{"compound": "CH3N(CH2)CH3(ads) → CH3N(CH2)CH2(ads) + H(ads) on RhAl(110) with mixed Al/Rh termination", "method": "harmonic transition-state theory on r²SCAN+rVV10//rev-vdW-DF2", "remark": "the same calculation in rev-vdW-DF2 missed its lab check on barriers", "log10 of the forward rate constant in s⁻¹ (200 °C)": 6.5, "log10 of the forward rate constant in s⁻¹ (300 °C)": 7.6, "log10 of the forward rate constant in s⁻¹ (400 °C)": 8.4, "log10 of the backward rate constant in s⁻¹ (300 °C, per site at unit coverages)": 5.9}
{"compound": "cuprous oxide", "space_group": "Pn-3m, cubic", "system": "Ga_Cu defect", "method": "r²SCAN with HSE06 band edges", "remark": "such peaks were too low in GaN", "emission peak if radiative (electron capture at charge +1) [eV]": 1.04}
{"compound": "gas-phase reaction Co(CO)3(NO) → Co(CO)3 + NO", "method": "a collision-limit estimate on PBE0-D3(BJ) with Lindemann falloff", "remark": "not checked against measurements", "log10 of an upper bound on the rate constant in s⁻¹ (300 °C, in 100 Pa of N2)": 1.2}
{"compound": "loss of one H atom from adsorbed CH3CHCH2 to the surface, forming CH3CHCH* and H*, on Si-terminated NiSi2(111)", "method": "rev-vdW-DF2", "remark": "this method missed its lab check", "activation barrier from the adsorbed reactant [eV]": 1.34, "energy of the transition state relative to the gas-phase reactant [eV]": 0.27}
{"compound": "the gas-phase reaction [Zn(NHtBu)2]2 → 2 Zn(NHtBu)2", "method": "a collision-limit estimate on ωB97M-V//PBE0-D3(BJ)", "remark": "not checked against measurements", "log10 of an upper bound on the high-pressure rate constant in s⁻¹ (200 °C)": 3.7, "log10 of an upper bound on the high-pressure rate constant in s⁻¹ (300 °C)": 6.8, "log10 of an upper bound on the high-pressure rate constant in s⁻¹ (400 °C)": 9.0}
{"compound": "Si0.5Ge0.5(100)-(2×1), with one Cl on each dimer atom", "system": "reaction BCl3 → BCl2* + Cl* (with further changes of bonds, opening one of the surface's Si-Ge bonds), 1.22 nm² cell", "method": "ωB97M-V//r²SCAN+rVV10", "remark": "not checked against measurements; one random arrangement of the alloy; other bonds change too", "reaction energy (from the separated reactants to the adsorbed products) [eV]": 0.75}
{"compound": "Sc2C", "space_group": "P-3m1", "method": "rev-vdW-DF2", "shortest C-C distance [Å]": 3.305, "shortest C-Sc distance [Å]": 2.270, "shortest Sc-Sc distance [Å]": 3.114}
{"compound": "regular Al-O bond near the interface of Al2O3 on GaN(0001)", "system": "1.6 Å into the amorphous Al2O3 from interface 1, the Ga face, (0001), of GaN against Al2O3, total charge 0, reaction: Al-O + H2O → Al-OH + H-O", "method": "r²SCAN+rVV10", "remark": "one path at one site in one model; the bonds that change differ from those named; a higher saddle may be missing; more than one step, with one saddle converged; not checked against measurements", "energy of the transition state relative to the neutral site alone and H2O in the gas [eV]": 0.94}
{"compound": "wurtzite beryllium oxide", "space_group": "P63mc, hexagonal", "system": "V_Be–H_i complex, most stable configuration of each charge state", "method": "r2SCAN meta-GGA", "remark": "not checked against measurements", "transition level above valence band (0/-1) [eV]": 0.98, "pressure coefficient of the transition level's height above the valence band (0/-1) [meV/GPa]": 3, "pressure coefficient of the transition level's depth below the conduction band (0/-1) [meV/GPa]": 46}
{"compound": "lone magnesium atom on a free-standing one-layer 1H-MoSe2 membrane with one vacant Se column (two Se atoms missing)", "method": "RPBE on r²SCAN+rVV10 geometries", "remark": "not checked against measurements", "barrier to pass through the sheet from where it lands [eV]": 2.36}
{"compound": "amorphous-phase Si2N2O", "system": "reaction Si-O + NH3 → Si-NH2 + H-O of one molecule with one Si-O bond, one bond selected for low ETS, r = 1.63 Å, θ(Si–O–Si) = 122°, nearest neighbors of attacked Si: 3 O and 1 N, of leaving O: 2 Si", "method": "r²SCAN on r²SCAN+rVV10 geometries", "remark": "the same calculation in r2SCAN+rVV10 missed its lab check on reaction energies; a learned potential made the glass; the attacked bond doesn't fully break", "reaction energy (from the free gas and the empty glass, negative if favourable) [eV]": 0.33}
{"compound": "gaseous n-C3F7I", "system": "name: heptafluoro-1-iodopropane", "method": "ωB97X-D3(BJ)", "zero-point energy [eV]": 1.066}